TaTeF$_{2}$ (No. 123), antimony dopant on a tellurium site, sublattice concentration 1/8 by DFT-PBEsol → energy of substitution 0.60 eV
CsKTl$_{2}$O$_{2}$ (cesium potassium thallium oxide) (No. 2), neutral potassium vacancy, relative to the pure elements, supercell of 36 atoms by DFT-r2SCAN → formation energy E$_{f}$ 2.55 eV
HfTi2N3 (I4/mmm) by DFT-r2SCAN → electronic DOS in a window of about ±0.4 eV centered on the Fermi energy 0.371 states/eV per atom
AlBN$_{2}$ (No. 6), neutral aluminum vacancy, 32 atoms per supercell by mBJ (remark: doubtful) → calculated maximum gap around the Fermi energy 1.243 eV
molybdenum disulfide (MoS$_{2}$), rhenium dopant on a molybdenum site in a sheet, sublattice concentration 1/12 by WC → electron work function 4.22 eV
EuRh$_{2}$As$_{2}$ (europium rhodium arsenide) (No. 139), (100)-oriented surface, slab thickness = 4.0 Å by DFT-PBEsol → electronic DOS in a window of about ±0.2 eV centered on the Fermi energy 1.498 states/eV per atom, spin polarisation near the Fermi level 42.92 %, largest local magnetic moment (spin contribution) 6.511 μ_B
bromargyrite (silver bromide), (001)-oriented surface, slab thickness = 14.6 Å by DFT-PBE → electron affinity 4.63 eV; vs lab value: AgBr (Fm-3m): electron affinity = 3.5 eV (approximate value)
Zn$_{5}$SSe$_{3}$Te (No. 44) by DFT-PBEsol → lowest zone-center optical phonon frequency (negative if imaginary) 45.09 1/cm